{"compound": "dissociation of adsorbed SiH(CH3)3 into adsorbed Si(CH3)3 and H on Si-precovered Ir(111) (7.8 Si atoms per nm²)", "system": "1.03 nm² surface supercell", "method": "RPBE//rev-vdW-DF2", "remark": "the reactant is unbound in this method, so this means little", "activation energy from the adsorbed reactant [eV]": 0.36}